Computed values

Tl3TeBr in C2/m, +3% equibiaxial strain in (100), other strain components zero by HSEsol → theoretical E_gap 0.95 eV
TaZr2Mo5 in I4/mmm by hybrid DFT (HSE06) → theoretical E_gap 0.00 eV
MgB2GeN4 in I-42m, ε_[100] = +2.4%, uniaxial by GW (G0W0 from HSE06) → theoretical E_gap 4.76 eV
RbScO2 in P6_3/mmc by hybrid DFT (HSE06) → theoretical E_gap 5.04 eV
ordered BeS0.5Se0.5 in I-42d, under 12 GPa by DFT (PBEsol) → theoretical E_gap 2.34 eV
ordered SnS0.5Se0.5Te in P3m1 by r²SCAN+rVV10 → theoretical E_gap 0.00 eV
ordered AlP0.5As0.25Sb0.25 in Pmm2 by hybrid DFT (HSE06) → theoretical E_gap 1.14 eV
ordered ZnSe0.125Te0.875 in P-4m2 by DFT (PBEsol) → theoretical E_gap 1.12 eV